r²SCAN+rVV10 gives a freestanding (101)-oriented tetragonal HfO₂ (P42/nmc) thin film with a thickness of 5 cation layers (indexed on a 3.6 × 3.6 × 5.2 Å cell, with 6 H2O taken up on each face per 45 Å² cell) (remark: not checked against measurements) a deviation of the cation interplanar spacing d_1,2 from its bulk value (planes indexed from the surface, averaged over the two film surfaces) of 1.1 % and a deviation of the cation interplanar spacing d_2,3 from its bulk value (planes indexed from the surface, averaged over the two film surfaces) of 0.6 %.